In_i in amorphous HfO₂ (charge state +2, E_F at midgap, averaged over the lowest-energy site of each cell) was studied in PBEsol on r2SCAN geometries (remark: not checked against measurements; a learned potential made the glass; charge or spin leaves the guest in some cells; the glass settled further in some cells), where its solution energy (against bulk In) equals 1.17 eV and its solution energy (against a free In atom) equals -1.56 eV.

Al_1 on Rh(100) was studied in transition-state theory on RPBE with r2SCAN+rVV10's prefactor (remark: the same calculation in r2SCAN+rVV10 missed its lab check on barriers; the prefactor is assumed, and may be tenfold off), where its rate per path of exchange with a surface atom (25 °C) equals 1.8e-06 s⁻¹, its rate per path of exchange with a surface atom (100 °C) equals 0.0098 s⁻¹, its rate per path of exchange with a surface atom (250 °C) equals 180 s⁻¹ and its rate per path of exchange with a surface atom (400 °C) equals 43000 s⁻¹.

Within RPBE, interstitial O at the asymmetric 35.4° grain boundary (1 -4 1)/(-11 -4 5) (Σ27) in bcc W (site ranked 63 of 88 from the most stable by a learned potential, 0.78 solute atoms per nm²) (remark: not checked against measurements) is found to have a segregation energy from its most stable site in bulk W (negative if bound) of -0.83 eV.

SiH₃CH₃ on Ni/Si-terminated NiSi(111) with 2.6 preadsorbed PF₃ per nm² (supercell area of 1.16 nm²) was studied in optB88-vdW//rev-vdW-DF2 (remark: the same calculation in rev-vdW-DF2 missed its lab check on clean surfaces), where its adsorption energy (negative if bound) equals -0.47 eV and its change in adsorption energy from the clean surface (positive if weaker) equals -0.05 eV.

an unsupported 6-cation-layer HfO₂ (001) slab cleaved from the tetragonal P42/nmc phase (planes indexed in a 3.6 × 3.6 × 5.2 Å lattice, strained by -3% along both in-plane axes, bare surfaces) was studied in r2SCAN on r2SCAN+rVV10 geometries (remark: not checked against measurements; it may have no barrier to the lower form; only metastable), where its surface energy (mean of both faces, relative to the equally strained crystal) equals 1.38 J/m², its energy relative to the bulk monoclinic (P21/c) phase without strain equals 628.5 meV per cation and its magnitude of the difference between its faces' vacuum levels equals 0.00 eV.

An O atom (neighbours Zn at 1.84 Å (which has 3 O), Zn at 1.96 Å (4 O), Zn at 1.96 Å (4 O), Zn at 2.21 Å (5 O)) in amorphous In-Zn-O with In:Zn = 1:5 (quenched sample no. 6, free of defects, convolved with a 1 eV broadening function, energies calibrated on the observed peak of ZnO) was studied in LAK with a full core hole on r2SCAN geometries (remark: such values missed their lab check; a learned potential made the glass), where its onset of the O K-edge absorption (where the cross-section reaches 0.25 Mb) equals 531.73 eV, its centroid of the O K-edge absorption (over 528 to 548 eV) equals 538.96 eV, its peak energy of the O K-edge absorption (1st of 2 peaks) equals 534.4 eV and its peak energy of the O K-edge absorption (2nd of 2 peaks) equals 544.0 eV.

the reaction Ru(CH2CHCHCH2)(PhEt)* → Ru(CH2CHCHCH2)* + PhEt* on Ru(0001) precovered with 7.5 CO per nm² (1.59 nm² cell, PhEt: ethylbenzene) was studied in rev-vdW-DF2, where its Ru-C distance in the transition state (breaking bond) equals 2.57 Å, its magnitude of the transition state's imaginary frequency (rigid slab) equals 98 cm-1, its net Bader charge on the adsorbate in the transition state equals 0.61 e and its zero-point correction to the forward barrier equals 0.01 eV.

SiH2(NHtBu)2 adsorbed on bare GaAs(110) (adsorbed without dissociation, 0.55/nm²) was studied in HSE06-D3//r2SCAN+rVV10 (remark: the same calculation in r2SCAN+rVV10 missed its lab check), where its adsorption energy (negative if bound) equals -1.47 eV.

Within PBEsol on r2SCAN geometries, Nb migration by the vacancy mechanism in Ti2N (space group P42/mnm) (on Ti's site, paired with a vacancy of Ti) (remark: the same calculation in r2SCAN missed its lab check) is found to have an activation energy of diffusion at a fixed vacancy concentration of 2.66 eV.

the gas-phase protolysis Ni(EtCp)2 + CH3OH → Ni(CH3O)(EtCp) + EtCpH (EtCpH: 1-ethylcyclopentadiene) was studied in ωB97M-V//ωB97X-D3(BJ) (remark: this method missed its lab check on transition metals' reaction enthalpies), where its reaction enthalpy at 298 K equals 96.5 kJ/mol, its Gibbs energy of reaction at 100 °C and 1 bar equals 83.0 kJ/mol, its Gibbs energy of reaction at 200 °C and 1 bar equals 79.8 kJ/mol, its Gibbs energy of reaction at 300 °C and 1 bar equals 76.7 kJ/mol and its Gibbs energy of reaction at 400 °C and 1 bar equals 73.7 kJ/mol.

A Si atom (bonded to 2 O at 1.63 to 1.77 Å and 2 C at 1.86 to 1.88 Å; 3.2 Å from the defect's centre; 0.7 Å into the 4H-SiC from the interface) at a Si vacancy (charge +1; spin moment 1 μB; 0.7 Å into the 4H-SiC from the interface) in a stack of SiO₂ on (112̄0) 4H-SiC was studied in PBEsol ΔSCF on HSE06 geometries (remark: atoms' shifts narrowly missed their lab check; one small model of the interface; includes a wider rearrangement of the stack; atoms move off their sites; the frozen core made Si's shifts 12% too large in test molecules), where its initial-state part of the Si 2p shift (relative to the same atom without the defect) equals 1.41 eV and its final-state (screening) part of the Si 2p shift (relative to the same atom without the defect) equals 0.10 eV.

A C atom (in C4H12NO3Si; bonded to 3 H and Si) of the adsorbed product of the step O-SiMe2(NMe2)* + O3 → O-SiMe(NMe2)(OOOMe)* (earlier: SiMe2(NMe2)2 binds at O-H and loses NMe2 as HNMe2) on α-cristobalite SiO₂(101) with 4.9 Q³ silanols/nm² (areal coverage of 0.61 per square nanometer) was studied in r2SCAN+rVV10 (remark: the product may have lower forms), where its bond length C-H equals 1.09 Å, its bond length C-Si equals 1.84 Å and its height above the adsorbate-free surface's top heavy atom equals 1.7 Å.

an extra Ti atom in hydrogenated amorphous silicon carbonitride (SiCN:H) with 21% H (charge 0, mean over cells' lowest sites) was studied in PBEsol on r2SCAN geometries (remark: not checked against measurements; the glass is a bond-switching model; the guest binds to a flaw of the glass in some cells), where its solution energy (against bulk Ti) equals -2.03 eV and its solution energy (against a free Ti atom) equals -7.86 eV.

a bilayer of MoSiGeN4 (N-Si-N-Mo-N-Ge-N from the bottom) on MoSiGeN4 (N-Ge-N-Mo-N-Si-N from the bottom) sliding from AbBcBbA BcCaCcB to AbBcBbA CaAbAaC stacking (bottom-up stacking notation, uppercase anions) was studied in optB86b-vdW (remark: not checked against measurements), where its lattice constant (fixed at the lone layer's) equals 2.953 Å, its change in the electrostatic potential step (vacuum above minus below) equals -333.9 mV, its switchable 2D polarization (half the magnitude of the change in the vertical dipole per area) equals 1.478 pC/m, its peak interlayer shear stress equals 521 MPa, its 2D elastic constant C11 of one layer equals 489.2 N/m and its 2D elastic constant C12 of one layer equals 146.4 N/m.

Within HSE06 on r2SCAN geometries, an O atom (bonded to 3 In at 2.05 to 2.17 Å) in amorphous In-Ga-O with In:Ga = 2:1 (pristine structure from quench run 6) (remark: such values missed their lab check; a learned potential made the glass) is found to have a quadrupole coupling C_Q of ¹⁷O of 3.97 MHz.

Within optB88-vdW//rev-vdW-DF2, the C₂H₅* + O* → C₂H₄* + OH* step on the (100) surface of Ir (remark: the same calculation in rev-vdW-DF2 missed its lab check; a lower path, on which other bonds change too, may exist) is found to have an activation barrier from the separately adsorbed reactants of 0.82 eV.